* the reaction OH* → H* + O* on Rh(211) precovered with 7.5 C per nm², 1.07 nm² cell: r2SCAN+rVV10//rev-vdW-DF2 (remark: not checked against measurements; the surface itself rearranges; the search may have missed a lower arrangement of the layer; may include a further rebuilding of the surface; the slab's lower magnetic state isn't used) reaction energy E_rxn, non-interacting separate adsorbates 0.02 eV
* reaction ZrCp2Cl* → ZrCp2* + Cl* on Si-terminated ZrSi2(021) (axes c < a < b): rev-vdW-DF2 (remark: this method puts whole depositions too far uphill) reaction energy E_rxn, non-interacting separate adsorbates -0.44 eV
* unpassivated In0.5Ga0.5As(110) surface, etch step *InCl2 + Cl2(g) → *InCl2-Cl + Cl (on 1 As and 1 In), where Cl is shared with In (Cl2 splitting its Cl-Cl bond; once the site has reacted with 2 Cl2), periodic surface cell, 1.46 nm² in area: rev-vdW-DF2//r2SCAN+rVV10 (remark: not checked against measurements; a surface atom is also pulled from its site; the alloy is an ordered stand-in; the reacting atom has left the lattice) ΔE_rxn (separated reactants → product) -1.82 eV
* α-cristobalite SiO2(101) with 4.9 single silanols per nm², etch step (*O)2TiF2 + HF(g) + H2O(g) → (*O)TiF3 + *OH + H2O(g) (HF breaking the Ti-O back bond, with H2O as the proton's relay; once the site has reacted with 1 HF; Ti in place of the reacting Si atom; the site also has a dative bond to *OH), 1.63 nm² cell: rev-vdW-DF2//r2SCAN+rVV10 (remark: not checked against measurements; the path runs on past a lower adduct) reaction energy from separated reactants to separated products -0.39 eV, energy of reaction from infinitely separated reactants to surface-bound products prior to desorption -0.83 eV, desorption energy E_des of the volatile product 0.45 eV
* β-Si3N4(0001) surface with 6.0 NH2/nm² and 6.0 NH/nm², reaction N-H* + N-AlMe(OiPr)* → (N)2Al(OiPr)* + CH4 (later ligand exchange; following N-H* + AlMe2(OiPr) → N-AlMe(OiPr)* + CH4; the grafted Al is bonded to one N and two NH2 of the surface), simulation box cross-sectional area: 1.50 nm2: HSE06-D3(BJ)//r2SCAN+rVV10 (remark: not checked against measurements; other bonds change too) energy of the separated products relative to the initial state 0.04 eV, ΔE to the adsorbed products (before desorption) -0.13 eV, desorption energy of the gaseous byproduct 0.17 eV
* dissociation of adsorbed CH3CHCH2N(CH3)CH3 into adsorbed CH3N(CH3)CH2CHCH2 and H on Ni/Si-terminated NiSi(010) (b < a < c setting): RPBE//rev-vdW-DF2 (remark: not checked against measurements) reaction energy E_rxn, non-interacting separate adsorbates -0.19 eV
* decomposition of chemisorbed or physisorbed CH3NHCH to surface-bound CH3NHC and H on Co/Si-terminated CoSi2(110): r2SCAN+rVV10//rev-vdW-DF2 (remark: not checked against measurements) reaction energy E_rxn, non-interacting separate adsorbates 0.42 eV
* GaAs(111)A-2×2, otherwise clean, reaction Cl* + H* → HCl(g) (recombinative desorption) at two bonded surface atoms (Ga-Cl and As-H), slab model with a 1.66 nm² lateral cell: rev-vdW-DF2//r2SCAN+rVV10 (remark: not checked against measurements) overall reaction energy, products separated 0.85 eV, ΔE(ads. products), pre-desorption reaction energy 0.63 eV, desorption energy E_des (gaseous product) 0.22 eV
* GaN(0001), with OH on three in four of the top Ga atoms and H2O on the rest, reaction O-H* + ZnEt2 → O-ZnEt* + C2H6 (first ligand exchange), 1.05 nm² cell: ωB97M-V//r2SCAN+rVV10 (remark: not checked against measurements; other bonds change too; the polar slab has an unscreened field) reaction energy from separated reactants to separated products -2.46 eV, E_rxn with the gaseous product still adsorbed, relative to the separated reactants -2.71 eV, desorption energy E_des (gaseous product) 0.25 eV
* Si4O5N2 (amorphous), reaction Si-O + HBr → Si-Br + H-O of one molecule with one Si-O bond, scission of a representative 1.66 Å bond, with 3 O and 1 N around the attacked silicon and 2 Si subtending 93° at the leaving oxygen: PBE0-D3(BJ) on r2SCAN+rVV10 geometries (remark: the same calculation in r2SCAN+rVV10 missed its lab check on reaction energies; a learned potential made the glass; the attacked bond doesn't fully break) reaction energy ΔE referenced to the isolated molecule and the bare glass, negative if favorable 1.17 eV
* splitting of chemisorbed MoI3 into adsorbed MoI2 and an iodine adatom on Si-terminated Mo5Si3(110): rev-vdW-DF2 (remark: this method puts whole depositions too far uphill) reaction energy E_rxn, non-interacting separate adsorbates -0.49 eV
* reaction CO* → C* + O* on Al-terminated γ-TiAl(110) precovered with 13.9 N per nm², slab area 1.37 × 10⁻¹⁴ cm² per cell: optB88-vdW//rev-vdW-DF2 (remark: not checked against measurements; the surface itself rearranges; the layer rearranges into a higher form than its reference, and a lower one may exist; the layer rearranges into a lower form than its reference; an adsorbed state may be short-lived; the layer has a lower arrangement that the search missed; may include a further rebuilding of the surface) reaction energy E_rxn, non-interacting separate adsorbates -2.31 eV